Simulation summary

Task: estimate the DFT (r2SCAN) result for Sn$_\text{In}$ in LaZnIn in P6$_{3}$mc (1 of 8 replaced).
Answer: lattice parameter a 4.771 Å, lattice parameter c 7.851 Å, mean distance between the dopant and its 3 nearest neighbours 2.838 Å and atomic volume change ΔΩ/Ω$_{0}$ -0.012 %

Task: estimate the DFT (r2SCAN) result for Zr$_\text{Ca}$ (next to 10 Cu and 2 Zn) in Ca$_{2}$Cu$_{3}$Zn in Fmmm (1 of 12 replaced).
Answer: lattice parameter a 7.641 Å, length of lattice vector b 8.403 Å, lattice parameter c 14.59 Å, mean distance between the dopant and its 12 nearest neighbours 2.949 Å and atomic volume change ΔΩ/Ω$_{0}$ -2.307 %

Q: What does DFT (r2SCAN) give for Hg$_\text{Ga}$ in GaAl$_{3}$As$_{2}$Sb$_{2}$ in P3m1 (1 of 4 replaced)?
A: The lattice parameter a is 4.181 Å, the lattice parameter c is 13.90 Å, the mean distance between the dopant and its 4 nearest neighbours is 2.665 Å and the atomic volume change ΔΩ/Ω$_{0}$ is 0.894 %.

Task: estimate the DFT (r2SCAN) result for Se substituting for S (site 1 of 3) in Cu2ZnSiS4 in Pmn21 (1 in 16).
Answer: lattice parameter a 7.329 Å, length of lattice vector b 6.442 Å, lattice parameter c 6.135 Å, mean distance between the dopant and its 4 nearest neighbours 2.383 Å and atomic volume change ΔΩ/Ω$_{0}$ 1.060 %

Q: What does DFT (r2SCAN) give for ZrNb$_{3}$C$_{3}$ in R3m?
A: The lattice parameter a is 3.179 Å and the lattice parameter c is 31.22 Å.

Task: estimate the hybrid DFT (HSE06) result for Sn substituting for Ge in thortveitite-type Sc2Ge2O7 in C2/m (1 in 6).
Answer: lattice parameter a 6.503 Å, length of lattice vector b 8.789 Å, lattice parameter c 5.010 Å, mean distance between the dopant and its 4 nearest neighbours 1.932 Å and atomic volume change ΔΩ/Ω$_{0}$ 2.081 %

Q: What does hybrid DFT (HSE06) give for Sr$_{2}$CaP$_{4}$ in Fdd2?
A: The lattice parameter a is 14.21 Å, the length of lattice vector b is 17.36 Å, the lattice parameter c is 5.654 Å, the ρ$_{calc}$ is 3.231 g/cm3, the average nearest-neighbor distance is 2.561 Å and the smallest interatomic separation is 2.227 Å.

Q: What does DFT-PBEsol give for P$_\text{S}$ in Co$_{2}$AgS$_{4}$ in I4$_{1}$/amd (1 of 16 replaced)?
A: The lattice parameter a is 6.786 Å, the lattice parameter c is 9.585 Å, the mean distance between the dopant and its 4 nearest neighbours is 2.257 Å and the atomic volume change ΔΩ/Ω$_{0}$ is -0.026 %.

Q: What does hybrid DFT (HSE06) give for Na$_{2}$BeS$_{2}$ in C2/c?
A: The lattice parameter a is 8.132 Å, the length of lattice vector b is 11.17 Å and the lattice parameter c is 5.505 Å.

Q: What does DFT (r2SCAN) give for Ag$_\text{Pt}$ in ScRh$_{2}$PtB in P2/m (1 of 6 replaced)?
A: The lattice parameter a is 4.148 Å, the length of lattice vector b is 4.127 Å, the lattice parameter c is 4.128 Å, the mean distance between the dopant and its 2 nearest neighbours is 2.099 Å and the atomic volume change ΔΩ/Ω$_{0}$ is 0.624 %.

Q: What does DFT (r2SCAN) give for Cd$_\text{Mn}$ (site 1 of 2) in MnNi$_{5}$ in Fmmm (1 of 8 replaced) (remark: doubtful)?
A: The lattice parameter a is 5.040 Å, the length of lattice vector b is 5.041 Å, the lattice parameter c is 20.87 Å, the mean distance between the dopant and its 12 nearest neighbours is 2.605 Å and the atomic volume change ΔΩ/Ω$_{0}$ is 1.242 %.

Task: estimate the DFT-PBEsol result for Fe$_\text{Cd}$ in rock-salt cadmium selenide (1 of 16 replaced).
Answer: lattice parameter a 5.617 Å, mean distance between the dopant and its 6 nearest neighbours 2.639 Å and atomic volume change ΔΩ/Ω$_{0}$ -1.256 %

Q: What does DFT-PBEsol give for Y$_\text{Lu}$ (site 2 of 2) in X1-lutetium oxyorthosilicate (1 of 8 replaced)?
A: The lattice parameter a is 9.042 Å, the length of lattice vector b is 6.639 Å, the lattice parameter c is 6.610 Å, the mean distance between the dopant and its 7 nearest neighbours is 2.296 Å and the atomic volume change ΔΩ/Ω$_{0}$ is 0.173 %.

Task: estimate the DFT-PBEsol result for Fe$_{6}$Co in R-3.
Answer: lattice parameter a 10.46 Å, lattice parameter c 2.422 Å, ρ$_{calc}$ 8.553 g/cm3, average nearest-neighbor distance 2.418 Å and smallest interatomic separation 2.418 Å

Task: estimate the DFT (r2SCAN) result for HfGaAl$_{2}$ in I4/mmm.
Answer: lattice parameter a 3.886 Å and lattice parameter c 9.005 Å

Q: What does DFT-PBEsol give for Bi$_\text{Si}$ (5-fold site) in GdCoSi$_{3}$ in I4mm (1 of 15 replaced)?
A: The lattice parameter a is 4.097 Å, the lattice parameter c is 9.551 Å, the average distance from the dopant atom to the nearest neighboring atom is 2.436 Å and the atomic volume change ΔΩ/Ω$_{0}$ is 4.381 %.

Q: What does DFT (r2SCAN) give for N$_\text{O}$ (next to 1 Fe) in Sr$_{4}$FeSbO$_{8}$ in Cmmm (1 of 16 replaced) (remark: not the ground state)?
A: The lattice parameter a is 5.607 Å, the length of lattice vector b is 12.55 Å, the lattice parameter c is 5.603 Å, the average distance from the dopant atom to the nearest neighboring atom is 1.745 Å and the atomic volume change ΔΩ/Ω$_{0}$ is -0.175 %.

Task: estimate the DFT (r2SCAN) result for Ba$_{3}$ZrTa$_{2}$O$_{9}$ in P4/mmm.
Answer: lattice parameter a 4.129 Å and lattice parameter c 12.39 Å

Q: What does DFT-PBEsol give for Cd$_\text{Cu}$ in CsUCuS$_{3}$ in Cmcm (25% Cd-doped)?
A: The lattice parameter a is 3.959 Å, the length of lattice vector b is 15.22 Å, the lattice parameter c is 10.23 Å, the mean distance between the dopant and its 4 nearest neighbours is 2.503 Å and the atomic volume change ΔΩ/Ω$_{0}$ is 2.685 %.

Task: estimate the DFT (r2SCAN) result for Sr5Tl3 in Fmmm.
Answer: lattice parameter a 12.47 Å, length of lattice vector b 12.48 Å and lattice parameter c 16.17 Å

Task: estimate the DFT (r2SCAN) result for Hf$_{2}$Nb$_{2}$TiC$_{5}$ in R3m.
Answer: lattice parameter a 3.193 Å and lattice parameter c 39.07 Å

Task: estimate the DFT (r2SCAN) result for P$_\text{Si}$ (site 5 of 7) in Si$_{7}$C in Pm (7.14% P-doped).
Answer: lattice parameter a 5.962 Å, length of lattice vector b 3.640 Å, lattice parameter c 6.299 Å, mean distance between the dopant and its 4 nearest neighbours 2.290 Å and atomic volume change ΔΩ/Ω$_{0}$ -1.390 %

Task: estimate the DFT (r2SCAN) result for Sb$_\text{Te}$ in a sheet of Ti$_{2}$TeSe$_{6}$ (1 of 5 replaced).
Answer: lattice parameter a 3.685 Å, length of lattice vector b 19.50 Å, thickness excluding van der Waals radii 3.145 Å, mean distance between the dopant and its 6 nearest neighbours 2.746 Å and per-atom area change ΔA/A$_{0}$ -0.379 %

Q: What does DFT (r2SCAN) give for Y$_{3}$RhZn$_{2}$ in P4/mmm?
A: The lattice parameter a is 3.514 Å and the lattice parameter c is 10.55 Å.